{"compound": "amorphous In-Ga-Zn-O (In:Ga:Zn = 3:2:1)", "system": "O atom (neighbours Ga at 1.88 Å (which has 6 O), In at 2.19 Å (6 O), In at 2.20 Å (6 O)), quenched structure 5, no defects, broadening of 1 eV, energy axis shifted so the ZnO peak matches experiment", "method": "r2SCAN with half a core hole", "remark": "not checked against measurements; a learned potential made the glass", "O K-edge σ_abs at peak 1 of 3 [Mb]": 0.95, "O K-edge XAS peak cross-section (peak 2 of 3) [Mb]": 1.08, "O K-edge NEXAFS cross section at the 3rd of 3 maxima [Mb]": 0.72}
{"compound": "amorphous indium-gallium oxide (3:1 In:Ga)", "system": "O atom (neighbours In at 2.12 Å (which has 5 O), In at 2.15 Å (5 O), In at 2.21 Å (5 O), In at 2.58 Å (7 O)), quenched structure 5, no defects, broadening of 1 eV, energy axis shifted so the ZnO peak matches experiment", "method": "LAK with a full core hole on r2SCAN geometries", "remark": "not checked against measurements; a learned potential made the glass", "O K-edge σ_abs at peak 1 of 4 [Mb]": 0.97, "O K-edge XAS peak cross-section (peak 2 of 4) [Mb]": 0.80, "O K-edge NEXAFS cross section at the 3rd of 4 maxima [Mb]": 0.46, "O K-edge absorption cross section at the 4th of 4 peaks [Mb]": 0.43}
{"compound": "amorphous In-Ga-Zn oxide (In:Ga:Zn = 2:1:2)", "system": "O atom (neighbours In at 2.06 Å (which has 6 O), In at 2.08 Å (4 O), In at 2.16 Å (5 O)), defect-free, quenched sample 7, 1 eV broadening, energy scale calibrated to ZnO's measured peak", "method": "r2SCAN with a full core hole", "remark": "not checked against measurements; a learned potential made the glass", "O K-edge σ_abs at peak 1 of 2 [Mb]": 0.95, "O K-edge XAS peak cross-section (peak 2 of 2) [Mb]": 0.88}
{"compound": "a-InGaZnO4 at a low density of 4.75 g/cm³", "system": "O atom (neighbours Ga at 1.82 Å (which has 4 O), Ga at 1.83 Å (4 O); 3.11 Å from the defect) at an O vacancy (charge 0; the missing O was bonded to 2 In, 1 Ga and 1 Zn; nearest metals Ga at 2.0 Å, Zn at 2.5 Å, In at 2.6 Å, In at 2.9 Å and Zn at 3.3 Å), 1 eV smearing, energy calibration from the experimental ZnO peak position", "method": "r2SCAN with half a core hole", "remark": "not checked against measurements; a learned potential made the glass", "O K-edge σ_abs at peak 1 of 2 [Mb]": 1.21, "O K-edge XAS peak cross-section (peak 2 of 2) [Mb]": 0.62}
{"compound": "amorphous indium-gallium oxide (2:1 In:Ga)", "system": "O atom (of a hydroxyl; neighbours In at 2.03 Å (which has 4 O), In at 2.17 Å (6 O); H at 0.969 Å; 0.97 Å from the defect) at interstitial H (charge +1; as a hydroxyl; nearest metals In at 2.4 Å, In at 2.4 Å, In at 3.0 Å, Ga at 3.1 Å and Ga at 3.1 Å), 1 eV smearing, energy calibration from the experimental ZnO peak position", "method": "LAK with a full core hole on r2SCAN geometries", "remark": "not checked against measurements; a learned potential made the glass", "O K-edge σ_abs at peak 1 of 3 [Mb]": 1.56, "O K-edge XAS peak cross-section (peak 2 of 3) [Mb]": 0.84, "O K-edge NEXAFS cross section at the 3rd of 3 maxima [Mb]": 0.54}
{"compound": "amorphous gallium-zinc oxide (2:1 Ga:Zn)", "system": "O atom (neighbours Ga at 1.84 Å (which has 5 O), Ga at 1.89 Å (5 O), Zn at 1.94 Å (5 O)), quenched structure 5, no defects, broadening of 1 eV, energy axis shifted so the ZnO peak matches experiment", "method": "r2SCAN with a full core hole", "remark": "not checked against measurements; a learned potential made the glass", "O K-edge σ_abs at peak 1 of 3 [Mb]": 1.41, "O K-edge XAS peak cross-section (peak 2 of 3) [Mb]": 0.79, "O K-edge NEXAFS cross section at the 3rd of 3 maxima [Mb]": 0.50}
{"compound": "amorphous In-Ga oxide (In:Ga = 1:2)", "system": "O atom (neighbours Ga at 1.90 Å (which has 4 O), Ga at 2.02 Å (6 O), In at 2.08 Å (5 O), In at 2.49 Å (6 O)), defect-free, quenched sample 6, 1 eV broadening, energy scale calibrated to ZnO's measured peak", "method": "r2SCAN with a full core hole", "remark": "not checked against measurements; a learned potential made the glass", "O K-edge σ_abs at peak 1 of 3 [Mb]": 1.18, "O K-edge XAS peak cross-section (peak 2 of 3) [Mb]": 0.82, "O K-edge NEXAFS cross section at the 3rd of 3 maxima [Mb]": 0.89}
{"compound": "amorphous indium-zinc oxide (1:5 In:Zn)", "system": "O atom (of a hydroxyl; neighbours Zn at 1.94 Å (which has 4 O), Zn at 2.03 Å (4 O), Zn at 2.26 Å (4 O); H at 0.983 Å; 0.98 Å from the defect) at interstitial H (charge +1; as a hydroxyl; nearest metals Zn at 2.2 Å, Zn at 2.4 Å, Zn at 2.4 Å, Zn at 2.7 Å and In at 2.7 Å), 1 eV smearing, energy calibration from the experimental ZnO peak position", "method": "r2SCAN with a full core hole", "remark": "not checked against measurements; a learned potential made the glass; includes a lasting rearrangement of the glass", "O K-edge σ_abs at peak 1 of 3 [Mb]": 1.23, "O K-edge XAS peak cross-section (peak 2 of 3) [Mb]": 1.30, "O K-edge NEXAFS cross section at the 3rd of 3 maxima [Mb]": 0.60}